Calculated properties

r²SCAN predicts that V3GaC2 (P63/mmc) (remark: without LO-TO splitting) has a highest zone-center phonon frequency of 701 cm⁻¹. HSE06 predicts that SrAuO2 (C2/m, #12) has an electronic permittivity of 5.18, a refractive index of 2.28, a birefringence of 0.405, a reflectance below the gap of 0.152 and an electronic polarisability of 8.79 Å³ per formula unit.